Calculated properties

Q: What does HSE06 hybrid DFT give for Pb on the Sn site (PbSn) in Ag$_{2}$La$_{4}$HgSn (Pmmm) (1/4 substitution)?
A: The substitution energy E$_{sub}$ is 0.3 eV.

Task: estimate the DFT (PBEsol) result for Sn on the Ga site (SnGa) in AgZn$_{2}$GaSe$_{4}$ (Pm) (1/4 substitution).
Answer: substitution energy E$_{sub}$ 1.0 eV

Q: What does OFR2 give for Zr substituting for Hf (7-fold site) in Hf5AgSn3 (P63/mcm) (1 in 20) (remark: doubtful: it includes the strain energy of another functional's geometry)?
A: The substitution energy E$_{sub}$ is -0.3 eV.

Task: estimate the vdW-DF-cx result for Au on the In site (AuIn) in 3R-silver indium oxide (1/7 substitution) (remark: doubtful: it includes the strain energy of another functional's geometry).
Answer: substitution energy E$_{sub}$ 5.0 eV

Task: estimate the r2SCAN meta-GGA result for Ge on the Nb site (GeNb) in Nb$_{2}$AlC MAX phase (1/16 substitution).
Answer: substitution energy E$_{sub}$ 4.4 eV

Task: estimate the N12 result for Cd on the Zn site (CdZn) (site 1 of 3) in SrZn$_{11}$ (I4$_{1}$/amd) (1/22 substitution) (remark: doubtful: it includes the strain energy of another functional's geometry).
Answer: substitution energy E$_{sub}$ 0.0 eV

Q: What does BLYP+D3(BJ) give for S substituting for N in Li3N (P6/mmm) (1 in 8) (remark: doubtful: it includes the strain energy of another functional's geometry)?
A: The substitution energy E$_{sub}$ is -0.1 eV.

Task: estimate the HSE06 hybrid DFT result for Bi substituting for Sn (site 2 of 2) in CdSn3Se4 (P4/mmm) (1 in 12) (remark: doubtful: it includes the strain energy of another functional's geometry).
Answer: substitution energy E$_{sub}$ 0.6 eV

Q: What does rev-vdW-DF2 give for Cl on the Br site (ClBr) in RbKPdBr$_{4}$ (Pmmm) (1/16 substitution) (remark: doubtful: it includes the strain energy of another functional's geometry)?
A: The substitution energy E$_{sub}$ is -0.2 eV.

Task: estimate the SevenNet-l3i5 (machine-learned potential) result for Bi on the Pb site (BiPb) (site 2 of 3) in Pb$_{6}$STe$_{5}$ (P$\bar{3}$m1) (1/24 substitution).
Answer: substitution energy E$_{sub}$ 0.5 eV

Q: What does r2SCAN meta-GGA give for Bi on the Te site (BiTe) in BaH$_{2}$TeO$_{2}$F$_{4}$ (Pmn2$_{1}$) (1/4 substitution)?
A: The substitution energy E$_{sub}$ is 0.6 eV.

Q: What does r2SCAN meta-GGA give for Al substituting for Ga in α-AgGaO2 (R-3m) (1 in 13)?
A: The substitution energy E$_{sub}$ is -3.0 eV.

Task: estimate the SevenNet-0 (machine-learned potential) result for Ge on the Al site (GeAl) (site 1 of 2) in ScAlN$_{2}$ (P3m1) (1/8 substitution).
Answer: substitution energy E$_{sub}$ 2.3 eV

Q: What does DFT-LDA give for C on the N site (CN) (next to 1 Al and 3 In) in InAlN$_{2}$ (R3m) (1/16 substitution) (remark: doubtful: it includes the strain energy of another functional's geometry)?
A: The substitution energy E$_{sub}$ is 4.0 eV.

Task: estimate the DFT (PBEsol) result for Rh on the Ca site (RhCa) in davemaoite (calcium metasilicate) (Pm$\bar{3}$m) (1/8 substitution).
Answer: substitution energy E$_{sub}$ 9.5 eV

Task: estimate the r2SCAN meta-GGA result for Cd on the In site (CdIn) in Cu$_{2}$In (Fd$\bar{3}$m) (1/8 substitution) (remark: doubtful).
Answer: substitution energy E$_{sub}$ 0.2 eV